DFT results

## HfSeTe (No. 156)
MACE-MPA-0 (machine-learned potential) results
remark: doubtful: it includes the strain energy of another functional's geometry
energy of formation: -1.08 eV per atom

## Ge₂BiSbTe₅ (No. 8)
MACE-MPA-0 (machine-learned potential) results
energy of formation: -0.12 eV per atom

## MnFe₂Ni₂ (No. 107)
PBE results
energy of formation: 0.04 eV per atom

## Ni2Cu (P-3m1)
LDA results
remark: doubtful: it includes the strain energy of another functional's geometry
energy of formation: 0.07 eV per atom

## Pb3Ge8Si3 (Cm)
AM05 results
remark: doubtful: it includes the strain energy of another functional's geometry
energy of formation: 0.19 eV per atom

## MgCdZn2O4 (P3m1)
PBE results
energy of formation: -1.60 eV per atom

## MnNiCo2Pd12 (I4/mmm)
SevenNet-l3i5 (machine-learned potential) results
energy of formation: -0.02 eV per atom

## MgZn3Sn2O8 (Pm)
PBE results
energy of formation: -1.65 eV per atom

## Tl3NSe2S (Cm)
PBEsol results
remark: doubtful: it includes the strain energy of another functional's geometry
energy of formation: 0.12 eV per atom

## SnSi5Ge5C (Cm)
PBE results
energy of formation: 0.16 eV per atom

## ordered BiSbS₀.₅Se₂.₅ (No. 12)
PBE+D3(BJ) results
energy of formation: -0.35 eV per atom

## ordered CsPbBr₂.₅Cl₀.₅ (No. 139)
MACE-MPA-0+D3(BJ) (machine-learned potential) results
energy of formation: -1.58 eV per atom

## ZnHg₂S₂Se (No. 156)
PBE results
energy of formation: -0.36 eV per atom

## ordered Hf₀.₇₅Zr₀.₂₅S₂, two-dimensional structure
rev-vdW-DF2 results
energy of formation: -1.71 eV per atom

## Sc₂AlGa₃N₆ (No. 12)
PBE results
remark: doubtful: it includes the strain energy of another functional's geometry
energy of formation: -0.77 eV per atom

## TiTaCN (No. 160)
PET-OMAD-S (machine-learned potential) results
energy of formation: -1.27 eV per atom

## spinel CaCr₂O₄
PBEsol results
energy of formation: -2.31 eV per atom
measured: CaCr2O4 (phase not stated): formation enthalpy = -1830 kJ/mol (298 K)

## GaSbSe₂Te (No. 160)
MACE-MPA-0+D3(BJ) (machine-learned potential) results
energy of formation: -0.31 eV per atom

## TiSnSe₄ (No. 10)
LDA results
remark: doubtful: it includes the strain energy of another functional's geometry
energy of formation: -0.67 eV per atom

## GaScO₃ (No. 12)
SevenNet-l3i5 (machine-learned potential) results
energy of formation: -2.71 eV per atom

## Zn3CdHg2S6 (P1)
PBE results
energy of formation: -0.54 eV per atom

## NbSe₂ (No. 194), two-dimensional structure, thickness 1 layer
PBE+D3(BJ) results
energy of formation: -0.73 eV per atom

## Ba₆N₂BiAs (No. 225)
rSCAN results
remark: doubtful: it includes the strain energy of another functional's geometry
energy of formation: -0.95 eV per atom

## Mg₄Zn₃O₇ (No. 12)
r2SCAN+D3(BJ)-ATM results
energy of formation: -2.40 eV per atom